Crystal, Case, Method, Remark, Φ_(surface+adsorbate) [eV]
bare Rh(111), "reacted SiH3(NEt2) (split into C4H10NSi (on Rh) and 3 × H (on Rh)), coverage 1.01 per nm²", r2SCAN on r2SCAN+rVV10 geometries, other products may be lower, 4.17
clean Cu(111), "intact adsorbed Hf(NEtMe)4, coverage 0.67 × 10¹⁴ cm⁻²", r2SCAN on r2SCAN+rVV10 geometries, -, 3.57
clean TiN(100) slab, "intact adsorbed SiF2, coverage 0.86 × 10¹⁴ cm⁻²", r2SCAN on r2SCAN+rVV10 geometries, -, 3.43
"Pt(111), with a quarter layer of O in fcc hollows (2×2)", "reacted acetic acid (split into C2H3O (on O and Pt) and OH (on Pt)), coverage 0.94 per nm²", r2SCAN on r2SCAN+rVV10 geometries, other products may be lower, 5.28
"Ru(0001), with a full layer of H in fcc hollows", "intact adsorbed Al(NMe2)3, coverage 0.99 per nm²", r2SCAN on r2SCAN+rVV10 geometries, a bond of the surface opens, 4.13
"bare NiSi(010), in the setting Pnma, whose b is the shortest axis", "reacted TiI4 (split into I2Ti (on Ni and Si), I (on Si) and I (on Ni)), coverage 0.89 per nm²", r2SCAN on r2SCAN+rVV10 geometries, "the thin slab distorts; the surface is metastable, as it has a lower form; other products may be lower", 4.93
clean Ti(0001), "adsorbed product of the step CoCp(CO)2 → Co(C5H5)(CO)* + CO*, coverage 0.84 × 10¹⁴ cm⁻²", r2SCAN on r2SCAN+rVV10 geometries, the product may have lower forms, 3.96